Computed values

Crystal, Space group, Case, Functional, Remark, Result
IFCl2, P-1, -, rVV10, -, G_VRH 6.23 GPa; Hill Young's modulus EH 16.21 GPa; νH 0.300
LaPd6Pb, #123, -, MACE-MPA-0 (machine-learned potential), -, G_VRH 41.53 GPa; Hill Young's modulus EH 111.5 GPa; elastic stiffness c11 165.6 GPa; elastic stiffness c12 92.60 GPa; elastic stiffness c13 96.65 GPa; elastic stiffness c33 157.7 GPa
Sn2Ge3C, #8, -, SevenNet-0 (machine-learned potential), doubtful: it relaxed to a cell whose proportions differ from the given one's by over 8%, G_VRH 15.69 GPa; Hill Young's modulus EH 43.15 GPa; νH 0.375; Vickers hardness (empirical model) 2.370 GPa; longitudinal wave speed cL in a polycrystal 3.692 km s⁻¹; isotropic aggregate VS 1.651 km s⁻¹
Cd3AsCl3, Pm, -, PBEsol, -, G_VRH 6.40 GPa; Hill Young's modulus EH 16.94 GPa; νH 0.323; longitudinal wave speed cL in a polycrystal 2.498 km s⁻¹; isotropic aggregate VS 1.279 km s⁻¹
Gd4Fe3ReSi4, I-42m, -, PET-OMat-S (machine-learned potential), -, G_VRH 37.27 GPa; Hill Young's modulus EH 93.35 GPa; elastic stiffness c11 150.4 GPa; elastic stiffness c12 12.69 GPa; elastic stiffness c13 48.40 GPa; elastic stiffness c33 67.15 GPa
Ti3Pt2NiSi3, #9, -, SevenNet-l3i5 (machine-learned potential), -, G_VRH 50.41 GPa; Hill Young's modulus EH 137.5 GPa; maximum zone-centre vibrational frequency of the computational cell 337.9 cm⁻¹; energy per atom referenced to the Imm2 atomic arrangement 0.328 meV per atom; νH 0.364; longitudinal wave speed cL in a polycrystal 5.521 km s⁻¹
Ta2Nb2Ni5, #71, -, PET-OMat-S (machine-learned potential), -, G_VRH 53.34 GPa; Hill Young's modulus EH 146.5 GPa; νH 0.373; longitudinal wave speed cL in a polycrystal 4.884 km s⁻¹; isotropic aggregate VS 2.195 km s⁻¹; Debye temperature from elastic constants 305.7 K
CsRbK4I6, #12, -, PET-OMat-S (machine-learned potential), -, G_VRH 4.94 GPa; Hill Young's modulus EH 12.65 GPa; νH 0.281; longitudinal wave speed cL in a polycrystal 2.263 km s⁻¹; isotropic aggregate VS 1.249 km s⁻¹; Debye temperature from elastic constants 112.7 K
Mg2Y3Sn, #164, -, SevenNet-l3i5 (machine-learned potential), -, G_VRH 17.86 GPa; Hill Young's modulus EH 47.65 GPa; elastic stiffness c11 81.65 GPa; elastic stiffness c12 37.60 GPa; elastic stiffness c13 27.74 GPa; elastic stiffness c33 81.91 GPa
Ta3Ni2, #139, -, EAM (force field), -, G_VRH 32.07 GPa; Hill Young's modulus EH 89.30 GPa; elastic stiffness c11 140.2 GPa; elastic stiffness c12 132.5 GPa; elastic stiffness c13 127.5 GPa; elastic stiffness c33 208.1 GPa
SnGe3SSe3, Cm, -, PBEsol, -, G_VRH 25.56 GPa; Hill Young's modulus EH 64.84 GPa; νH 0.268; longitudinal wave speed cL in a polycrystal 3.793 km s⁻¹; isotropic aggregate VS 2.134 km s⁻¹; Debye temperature from elastic constants 250.8 K
VGaO3, #194, -, MACE-MPA-0 (machine-learned potential), -, G_VRH 70.44 GPa; Hill Young's modulus EH 186.7 GPa; elastic stiffness c11 282.7 GPa; elastic stiffness c12 178.1 GPa; elastic stiffness c13 114.4 GPa; elastic stiffness c33 242.9 GPa
TiCo6Al6, #71, -, PET-OMat-S (machine-learned potential), -, G_VRH 62.73 GPa; Hill Young's modulus EH 163.9 GPa; νH 0.306; longitudinal wave speed cL in a polycrystal 6.350 km s⁻¹; isotropic aggregate VS 3.354 km s⁻¹; Debye temperature from elastic constants 475.9 K
Y2Pt3PdGa2, #156, -, MACE-MPA-0 (machine-learned potential), -, G_VRH 46.23 GPa; Hill Young's modulus EH 122.4 GPa; elastic stiffness c11 183.4 GPa; elastic stiffness c12 106.3 GPa; elastic stiffness c13 70.54 GPa; elastic stiffness c33 184.6 GPa
Ca4Cu3Zn, #25, -, SevenNet-0 (machine-learned potential), -, G_VRH 12.38 GPa; Hill Young's modulus EH 32.95 GPa; νH 0.331; longitudinal wave speed cL in a polycrystal 3.729 km s⁻¹; isotropic aggregate VS 1.873 km s⁻¹; Debye temperature from elastic constants 215.3 K
ZrTiPt2Pd4, #123, -, SevenNet-0 (machine-learned potential), -, G_VRH 54.21 GPa; Hill Young's modulus EH 148.7 GPa; elastic stiffness c11 292.3 GPa; elastic stiffness c12 143.6 GPa; elastic stiffness c13 155.6 GPa; elastic stiffness c33 243.9 GPa
LiCd2GaSe3S, #9, -, PET-OMat-S+D3(BJ) (machine-learned potential), -, G_VRH 15.08 GPa; Hill Young's modulus EH 40.58 GPa; maximum zone-centre vibrational frequency of the computational cell 418.9 cm⁻¹; energy per atom referenced to the Cm-ordered phase with 67% unlike pairs 33.06 meV per atom; νH 0.345; longitudinal wave speed cL in a polycrystal 3.648 km s⁻¹
Lu3O4Br, P4/mmm, -, r2SCAN, doubtful: the cell is unstable against strain in DFT, G_VRH 26.76 GPa; Hill Young's modulus EH 70.88 GPa; elastic stiffness c11 198.9 GPa; elastic stiffness c12 69.83 GPa; elastic stiffness c13 14.11 GPa; elastic stiffness c33 85.57 GPa
YInHf2O7, #74, on the lattice of YInIr2O7, SevenNet-l3i5 (machine-learned potential), -, G_VRH 80.96 GPa; Hill Young's modulus EH 217.1 GPa; νH 0.341; longitudinal wave speed cL in a polycrystal 6.303 km s⁻¹; isotropic aggregate VS 3.097 km s⁻¹; Debye temperature from elastic constants 451.9 K
Ta7Ru, #139, -, PET-OMat-S (machine-learned potential), -, G_VRH 58.67 GPa; Hill Young's modulus EH 160.6 GPa; elastic stiffness c11 277.1 GPa; elastic stiffness c12 173.9 GPa; elastic stiffness c13 160.3 GPa; elastic stiffness c33 283.7 GPa
Ti4CuNi, P4/mmm, -, MACE-MPA-0 (machine-learned potential), -, G_VRH 53.36 GPa; Hill Young's modulus EH 142.8 GPa; elastic stiffness c11 208.7 GPa; elastic stiffness c12 95.73 GPa; elastic stiffness c13 132.1 GPa; elastic stiffness c33 187.9 GPa
CuSnSb, #216, -, LDA, -, G_VRH 15.44 GPa; Hill Young's modulus EH 43.53 GPa; elastic stiffness c11 139.2 GPa; elastic stiffness c12 50.93 GPa; elastic stiffness c44 6.23 GPa; νH 0.410
Ba2CuO2F, #166, -, SevenNet-0 (machine-learned potential), -, G_VRH 9.23 GPa; Hill Young's modulus EH 25.90 GPa; elastic stiffness c11 70.89 GPa; elastic stiffness c12 57.03 GPa; elastic stiffness c13 32.40 GPa; elastic stiffness c33 45.11 GPa
Na5LiSbAs, R3m, -, PET-OMat-S (machine-learned potential), -, G_VRH 7.44 GPa; Hill Young's modulus EH 19.66 GPa; elastic stiffness c11 36.12 GPa; elastic stiffness c12 20.03 GPa; elastic stiffness c13 4.66 GPa; elastic stiffness c33 36.14 GPa
BaSrHgSn, #216, -, PET-OMAD-S (machine-learned potential), -, G_VRH 19.53 GPa; Hill Young's modulus EH 48.10 GPa; elastic stiffness c11 54.69 GPa; elastic stiffness c12 17.47 GPa; elastic stiffness c44 20.16 GPa; νH 0.232
PdCu5, P-62m, -, PET-MAD-S 1.6 (machine-learned potential), -, G_VRH 51.77 GPa; Hill Young's modulus EH 137.5 GPa; elastic stiffness c11 207.7 GPa; elastic stiffness c12 112.1 GPa; elastic stiffness c13 80.80 GPa; elastic stiffness c33 236.6 GPa
LaH2Br, #166, -, r²SCAN+D3(BJ), -, G_VRH 21.07 GPa; Hill Young's modulus EH 52.37 GPa; elastic stiffness c11 110.3 GPa; elastic stiffness c12 29.83 GPa; elastic stiffness c13 9.27 GPa
MgTiRh4Zn2, #119, -, PET-OMat-S (machine-learned potential), -, G_VRH 71.83 GPa; Hill Young's modulus EH 187.7 GPa; maximum zone-centre vibrational frequency of the computational cell 335.6 cm⁻¹; energy per atom referenced to the P4/mmm-ordered phase with 100% unlike pairs 9.443 meV per atom; νH 0.307; longitudinal wave speed cL in a polycrystal 5.367 km s⁻¹
La5PSb4, #139, -, PET-OMat-S (machine-learned potential), -, G_VRH 28.28 GPa; Hill Young's modulus EH 72.09 GPa; elastic stiffness c11 88.20 GPa; elastic stiffness c12 53.13 GPa; elastic stiffness c13 17.21 GPa; elastic stiffness c33 127.9 GPa
Y2S2Se, #71, on the lattice of Bi2S2Se, r2SCAN, -, G_VRH 25.84 GPa; Hill Young's modulus EH 63.15 GPa; νH 0.222; longitudinal wave speed cL in a polycrystal 4.520 km s⁻¹; isotropic aggregate VS 2.702 km s⁻¹; Debye temperature from elastic constants 286.1 K
ScAl2Ga2N5, #44, -, PET-OMAD-S (machine-learned potential), -, G_VRH 76.15 GPa; Hill Young's modulus EH 199.8 GPa; νH 0.312; longitudinal wave speed cL in a polycrystal 7.922 km s⁻¹; isotropic aggregate VS 4.142 km s⁻¹; Debye temperature from elastic constants 610.5 K
MnGeSb2O8, #65, -, SevenNet-l3i5 (machine-learned potential), not the ground state, G_VRH 79.72 GPa; Hill Young's modulus EH 205.8 GPa; νH 0.291; longitudinal wave speed cL in a polycrystal 6.745 km s⁻¹; isotropic aggregate VS 3.664 km s⁻¹; Debye temperature from elastic constants 537.2 K